Calculated properties

HSE06 + SOC predicts that electrons in beta-SnS has a S (900 K, doping 1e+18 cm⁻³) of -166 μV/K, a S (900 K, doping 1e+19 cm⁻³) of -310 μV/K and a S (900 K, doping 1e+20 cm⁻³) of -156 μV/K.

DFT-r2SCAN predicts that Ca₂RhZrO₆ (calcium rhodium zirconium oxide) (space group P2₁/c) (at T = 300 K) has a frequency below which phonons contribute 50% of κL of 74 cm⁻¹ and a frequency below which phonons contribute 90% of κL of 191 cm⁻¹.

HSE06 + SOC predicts that electrons in Ba₄Ti₃O₁₀ (barium titanium oxide) (space group Fmm2) has a maximum PF/τ at 300 K of 8.6 ×10¹⁰ W/(m K² s), a maximum PF/τ at 600 K of 18 ×10¹⁰ W/(m K² s) and a maximum PF/τ at 900 K of 37 ×10¹⁰ W/(m K² s).

r2SCAN + SOC predicts that electrons in BiAlO₃ (bismuth aluminum oxide) (space group Pmc2₁) has a S (900 K, doping 1e+18 cm⁻³) of -587 μV/K, a S (900 K, doping 1e+19 cm⁻³) of -390 μV/K, a S (900 K, doping 1e+20 cm⁻³) of -200 μV/K and a S (900 K, doping 1e+21 cm⁻³) of -66 μV/K.

DFT-r2SCAN gives TaRuAs (tantalum ruthenium arsenide) (space group F4̄3m) (at T = 300 K) a median free path of the heat carriers of 59 nm, a median vg of heat-carrying phonons of 2.6 km/s and a median lifetime of the phonons responsible for heat conduction of 20 ps.

r2SCAN+U+rVV10 predicts that MnF₄ (manganese fluoride) (space group P2₁/c) (at T = 300 K) has a median speed of the phonons responsible for heat conduction along the easiest heat-flow direction of 1.9 km/s and a median lifetime of heat-carrying phonons along the direction of highest thermal conductivity of 5.8 ps.

r2SCAN+U predicts that Mn3CrO6 (space group R-3) (at 600 K) has a third-order force as a percentage of the second-order force for classical thermal displacements of 20, a 4ph percentage of the scattering rate of heat-carrying modes of 13 and a tunnelling contribution as a percentage of thermal conductivity of 24.

DFT-HSE06 predicts that AgAuF₅ (silver gold fluoride) (space group P1̄) has an ion-clamped dielectric constant of 3.48, a refraction index of 1.86, an optical anisotropy Δn of 0.595, a reflectivity below the band gap of 0.091 and an electronic polarizability of 11.6 Å³ per formula unit.